Formula; Space group; Functional; Result
Rb2Te2; P-62m, No. 189; DFT-HSE06; "calculated least direct gap 1.75 eV; calculated band gap with spin-orbit coupling 0.95 eV; calculated least direct gap with spin-orbit coupling 1.55 eV"
Ca3TeS2; P-3m1, No. 164; r2SCAN+rVV10; "calculated least direct gap 2.42 eV; calculated band gap with spin-orbit coupling 1.30 eV"
Sn2S3O12; P-1, No. 2; DFT-HSE06; "calculated least direct gap 4.85 eV; calculated band gap with spin-orbit coupling 4.67 eV; calculated least direct gap with spin-orbit coupling 4.85 eV"
MnIn2SnO6; R-3; r2SCAN+U; "calculated least direct gap 0.93 eV; calculated band gap with spin-orbit coupling 0.90 eV"
Cs2Ag2Ni(SCN)6·2H2O; P21/c, No. 14; DFT-HSE06; calculated least direct gap 4.42 eV
HfCrNa2S4; P2/m, No. 10; DFT-HSE06; calculated least direct gap 0.94 eV
MoBaF6; P-1, No. 2; DFT-HSE06; calculated least direct gap 2.29 eV
ThGaRbBr6; P-31c, No. 163; DFT-HSE06; "calculated least direct gap 4.49 eV; calculated band gap with spin-orbit coupling 4.42 eV; calculated least direct gap with spin-orbit coupling 4.42 eV"